| compound | case | theory | remark | thermodynamic transition level ε(+2/+1) relative to the Si valence band maximum [eV] |
|---|---|---|---|---|
| an O vacancy near the interface of HfO2/SiO2 on Si(110) | 3.5 Å into the amorphous HfO2 from interface 2, the first interface of SiO2 with HfO2, at a site bonded to 3 Hf | DFT (r2SCAN) | one site in one model; one charge is only metastable; the glass itself may hold the carrier; the defect moves or rebonds away from this site; a lower structure may be missing; the same calculation in HSE06 missed its lab check | 1.18 |